* Zn2SnO4 (P4122) doped to 3.1×10²¹ cm⁻³ with W on the Sn sublattice (25% of sites), non-SOC calculation, ordered array of neutral impurities, host at its undoped r2SCAN lattice constants: LAK on r2SCAN geometries (remark: not checked against measurements; dopant states pin the Fermi level, so the carrier count is an estimate) theoretical mean energy of the majority-spin impurity band in the gap (above the valence band edge) 2.40 eV, theoretical bottom of the majority-spin impurity band in the gap (above the valence band edge) 2.31 eV, theoretical top of the majority-spin impurity band in the gap (above the valence band edge) 2.45 eV, filling of the majority-spin impurity band in the gap 100 %, share on W of the majority-spin impurity band in the gap 73 %, share on W's neighbors of the majority-spin impurity band in the gap 14 %
* gallium antimonide (GaSb), substitutional Si on the Sb site, charge-state-specific ground-state geometry: DD-r2SCAN (remark: not checked against measurements) relaxation volume (charge -1, Fermi level at the valence band top) -16.4 Å³, relaxation volume (charge -1, Fermi level at the conduction band bottom) -39.7 Å³, slope of the formation energy with tensile biaxial strain in the (001) plane (charge -1, Fermi level at the valence band top) 65 meV/%, slope of the formation energy with tensile strain under uniaxial stress along [110] (charge -1, Fermi level at the valence band top) 32 meV/%
* anatase TiO2, substitutional vanadium on the Ti site, charge -1, spin 1, about C2v symmetry, nucleus: V with 6 O at 1.93 to 2.07 Å, part of the defect and with the most spin: DD-PBE0 on HSE06 geometries (remark: not checked against measurements) quadrupole coupling eQVzz/h of ⁵¹V 8.32 MHz
* beta-Si3N4 in P63/m, complex of substitutional C on the N site and a H interstitial, 3-fold Si-coordinated N site, mean distance 1.74 Å, total magnetic moment 1 μB for q = -1 and 0 μB for q = -2, metastable configuration for q = -2: DD-r2SCAN (remark: one charge is never the lowest (negative U); the pair isn't bound at some charges; such values missed their lab check) emission width at 0 K (hole capture at charge -2) 0.81 eV
* 4H-SiC, Ru interstitial, spin state with total moment 1 μB for defect charge +1 and 0 μB for defect charge 0, metastable form of the defect at charge +1: DFT (r2SCAN) (remark: one charge is never the lowest (negative U)) mass-weighted displacement ΔQ between the charge states (+1/0) 1.11 amu^½ Å, largest displacement of an atom between the charge states (+1/0) 0.08 Å
* surface reaction CHCCC_ads → CCCC_ads + H_ads on RuAl(110), Al/Ru termination: RPBE//rev-vdW-DF2 (remark: not checked against measurements) reaction energy (each species adsorbed separately) -0.01 eV
* α-quartz SiO2 in P3221, vacancy of O next to interstitial H, net spin 0 μB at charge +3 and 1 μB at charge +2: HISS (remark: one charge is never the lowest (negative U); the pair isn't bound at some charges; an unsure charge correction; such values missed their lab check) relaxation energy (charge +3, from the geometry of charge +2) 2.21 eV, Huang Rhys factor (charge +3, from the geometry of charge +2) 67, effective phonon energy (charge +3, along the +3/+2 configuration coordinate) 29 meV, relaxation energy (charge +2, from the geometry of charge +3) 2.64 eV, Huang Rhys factor (charge +2, from the geometry of charge +3) 64, effective phonon energy (charge +2, along the +3/+2 configuration coordinate) 37 meV
* antipolar orthorhombic (Pbca) Hf0.5Zr0.5O2 with N on 3.12% of the anion sites and F on 3.12% of the anion sites, stress-free, one quasi-random Hf16Zr16O60N2F2 cell: r2SCAN+rVV10 effective coordination number of Hf 6.8, mean bond length of Hf 2.137 Å, effective coordination number of Zr 6.8, mean bond length of Zr 2.150 Å, effective coordination number of O 3.4, mean bond length of O 2.140 Å
* monoclinic ZrO2(001) carrying 7.5 bridging OH groups per nm², etch step *Zr + *OH + HCl(g) + H2O(g) → *Zr-Cl + H2O(g) + H2O(g) (HCl turning OH into H2O, with H2O as the proton's relay), 1.07 nm² surface cell: HSE06-D3(BJ)//r2SCAN+rVV10 (remark: not checked against measurements; a better way to the gas may need less; no saddle was found) overall barrier (largest rise from any state to a later one, desorption included) 1.82 eV
* interstitial O at the interface between SiO2 and Si0.75Ge0.25(110) strained to the Si lattice, in Si0.75Ge0.25, 0.3 Å from interface 1, bonds to 2 Si in charge state 0, to 2 Si in charge state -2: hybrid DFT (HSE06) (remark: one site in one model; shallow levels aren't counted) stable charge across the gap of Si0.75Ge0.25 0.00 e
* a shorted capacitor of polar (Pca21) HfO2 (001) between W(110) electrodes, 8 cation planes thick, bcc W strained to fit the film, abrupt single-domain model, polarization counted from cubic fluorite, with 1/2 N added for each outermost cation at its top interface, polarized away from the top interface: RPBE on r2SCAN+rVV10 geometries (remark: not checked against measurements) shift of the top interface's electron barrier from the stoichiometric interface's 0.08 eV
* Si(111):H (one H per top Si atom) after exchange of 7.8 H per nm² for F, one impact of a neutral 25 eV Ar atom, normal incidence, b(F) = 1.72 Å and b(Si) = 1.72 Å, with F 1.6 Å above the top and Si at it, Ts = 0 K: r2SCAN molecular dynamics (remark: not checked against measurements; the slab is thin for this impact; one trajectory, not a mean) number of the slab's bonds left broken (between the atoms that remain, after relaxing) 7, number of new bonds in the slab (between the atoms that remain, after relaxing) 8
* monoclinic HfO2 in P21/c, In on Hf's site next to interstitial H, net spin 0 μB at charge 0 and 1 μB at charge -1: hybrid DFT (HSE06) (remark: one charge is never the lowest (negative U)) transition level above valence band (0/-1) 5.61 eV, transition level below conduction band (0/-1) 0.11 eV
* reaction CCHCC* → CCHC* + C* on Si-terminated HfSi(210) (axes b < c < a): r2SCAN+rVV10//rev-vdW-DF2 (remark: not checked against measurements; the surface itself rearranges) reaction energy (each species adsorbed separately) 0.38 eV
* bare Ta(110) slab, surface Ta atom (bonded to 10 Ta, and to C of the adsorbate; level with the adsorbate-free surface's top heavy atom; one of 3 alike) beside intact adsorbed aniline, adsorbed at a surface density of 0.81 × 10¹⁴ per cm²: RPBE ΔSCF on r2SCAN+rVV10 geometries (remark: its lab check passed, but had no case like this) core-level Ta 4f7/2 binding energy (from the Fermi level, calibrated to one measured line) 21.98 eV, core-level Ta 4f7/2 binding-energy shift (relative to the substrate's own line) 0.41 eV
* the aqueous conversion of [Au(C2H3O2)2(H2O)2]⁺ (square planar, singlet, ligand bound by 2 carboxyl O) to [Au(C2H3O2)(C2H4O2)(OH)(H2O)]⁺ (square planar, singlet, ligand bound by 2 carboxyl O, protonated at carboxyl O), balanced by liquid water; ligand, in any protonation state: acetate: LC-ωPBE-D3(BJ)/SMD//B3LYP-D4 with no outer waters (remark: not checked against measurements) standard Gibbs energy change at 25 °C 16.3 kJ/mol
* reaction cyclo[C(CH2)CCCHCH]* → cyclo[C(CH)CCCHCH]* + H* on Al-terminated D023-ZrAl3(110): optB88-vdW//rev-vdW-DF2 (remark: not checked against measurements) reaction energy (each species adsorbed separately) 0.21 eV
* Si-Ge bond breaking by OH⁻(aq) in SiGe modeled as a SiH2F-GeH3 cluster, 3 additional explicit water molecules, 1 M etchant, associative mechanism: LC-ωPBE-D3(BJ)/SMD//B3LYP-D4 (remark: this method missed its lab check; the change with temperature is unreliable; rough, as its top isn't a saddle; ωB97M-V's barriers for Ge and SiGe are far above those from measured etch rates) log10 of the Eyring rate per bond in s⁻¹ (80 °C, 1 mol/L of etchant) 6.8
* H interstitial in amorphous In-Ga-Zn-O (In:Ga:Zn = 1:1:2), 162-atom supercell, sample 1, EF at the CBM, referenced to ½H2: HSE06 (relaxed in HSE06) (remark: a learned potential made the glass; not checked against measurements) formation energy at the most stable site (charge +1) -1.09 eV
* amorphous HfOF2, reaction Hf(py)* + 4 F* → Hf vacancy + HfF4(py)(g) (py = pyridine) at a top Hf atom (originally bonded to 6 F), 1.39 nm² cell: HSE06-D3(BJ)//r2SCAN+rVV10 (remark: not checked against measurements; a state may be metastable; one site of one small amorphous model) desorption energy of the etch product 2.77 eV
* hafnium zirconium oxide (HfZrO4) in Pc, complex of substitutional Si on the Hf site and a H interstitial, polar orthorhombic phase, Hf and Zr in alternate (001) planes, charge 0, spin 1/2, about C1 symmetry, nucleus: O with 1 Si at 1.64 Å, 1 Hf at 2.21 Å and 1 Zr at 2.22 Å, 1.64 Å from the atom with the most spin: hybrid DFT (HSE06) (remark: this charge is never the stable one) principal ¹⁷O hyperfine value (smallest in size) -44.3 MHz, principal ¹⁷O hyperfine value (middle in size) -45.2 MHz, principal ¹⁷O hyperfine value (largest in size) -82.0 MHz, core-polarization part of the isotropic ¹⁷O hyperfine coupling 9.21 MHz
* beta-Ga2O3 in C2/m, complex of substitutional Mg on the Ga site and a missing Ga atom, on two Ga sites with 4 and 6 O neighbours (mean bond lengths 1.84 and 2.00 Å, respectively), total moment 1 μB at q = +1 and 2 μB at q = 0, metastable geometry at q = +1 and 0: DFT (r2SCAN) (remark: the same atoms are lower as another defect; may be a broken-symmetry spin state; one charge is never the lowest (negative U); the pair isn't bound at some charges; this method missed its lab check) transition level above valence band (+1/0) 0.27 eV, transition level below conduction band (+1/0) 2.75 eV
* the reactant complex of the gas-phase protolysis ReCl5 + CH3CH(CH3)OH → Re(CH3CH(CH3)O)Cl4 + HCl, triplet: ωB97M-V//ωB97X-D3(BJ) (ωB97X-V for some structures) (remark: not checked against measurements; strong spin-orbit coupling is left out) enthalpy at 298 K relative to the separated reactants -83.9 kJ/mol
* hexagonal niobium silicide (NbSi2) in P6222, freestanding 0.79-nm-thick (10-10)-oriented thin film, 11-layer slab, Si-terminated on both sides, outermost Si–Si interlayer spacing 0.66 Å before relaxation: DFT (r2SCAN) relaxed interlayer spacing (layers 1 and 2 from the top) 0.432 Å, relaxed interlayer spacing (layers 2 and 3 from the top) 0.679 Å, relaxed interlayer spacing (layers 3 and 4 from the top) 0.729 Å
* hydroxylated α-Al2O3 (0001) with a bridging OH density of 15.3 nm⁻², reaction O-H* + (O)2GaEt* → (O)3Ga* + C2H6 (later ligand exchange; following O-H* + GaEt3 → O-GaEt2* + C2H6 and then O-H* + O-GaEt2* → (O)2GaEt* + C2H6; the grafted Ga is bonded to two O and one OH of the surface), 1.37 nm² supercell: r2SCAN+rVV10 zero-point correction to the activation barrier -0.13 eV, zero-point correction to the reaction energy (to the separated products) -0.04 eV
* gas-phase dissociation LaCl3(thf)⁺ → LaCl3⁺ + THF, thf: tetrahydrofuran: ωB97M-V//ωB97X-D3(BJ) (remark: not checked against measurements) dissociation energy at 0 K 2.02 eV
* ZrO2:(Ga,V) in the polar Pca2₁ phase, on 3.12% and 3.12% of cation sites respectively, no applied stress, random alloy modelled by one Zr30GaVO64 SQS, single-domain, axis convention: 1 the longest axis, 3 parallel to P on the fluorite-referenced branch: hybrid DFT (HSE06) (remark: not checked against measurements) elastic constant C44 77 GPa, elastic constant C55 58 GPa, elastic constant C66 96 GPa
* a single Os adatom on Au(111): r2SCAN+rVV10 (remark: this method missed its lab check on metal adatoms) adsorption energy from the free atom (negative if bound) -3.604 eV
* bare W(110) slab, Si atom (in C5H13O2Si; bonded to 2 O and C, and to W of the surface) of reacted Si(nPr)(OMe)3 (split into C5H13O2Si (on W) and CH3O (on W)), adsorbed at a surface density of 0.67 × 10¹⁴ per cm²: PBEsol ΔSCF on r2SCAN+rVV10 geometries (remark: not checked against measurements; other products may be lower) core-level Si 2p3/2 binding-energy shift (relative to Si bonded to 3 O and C in gaseous Si(nPr)(OMe)3, after adding the adsorbate-free surface's work function) -1.28 eV
* an As vacancy near the interface of Al2O3 on As-terminated GaAs(001), 9.4 Å into the GaAs from interface 1, the upper As-terminated (001) face of GaAs against Al2O3, at a site bonded to 4 Ga: TASK (remark: one site in one model; one charge is only metastable; the same calculation in HSE06 missed its lab check) transition level above valence band of GaAs (+3/+2) -0.13 eV, transition level above valence band of GaAs (+3/+1) -0.37 eV, transition level above valence band of GaAs (+2/+1) -0.61 eV
* gas-phase dissociative ionization e⁻ + Ni(allyl)(hfac) → Ni(allyl) + hfac⁺ (rearranged) + 2 e⁻, hfac: hexafluoroacetylacetonato: r2SCAN-D4//ωB97X-D3(BJ) (remark: not checked against measurements) thermochemical threshold energy at 0 K 15.38 eV
* CuAu-I ordered InGaAs2, substitutional Si on the In site, In and Ga in alternate (001) planes (the real alloy is mostly random), charge +1, D2d symmetry, local vibrational mode: the 2nd highest of 2, 2-fold degenerate: DFT (r2SCAN) isotope shift of the harmonic wavenumber (³⁰Si in place of ²⁸Si at the defect's Si) -9.7 cm-1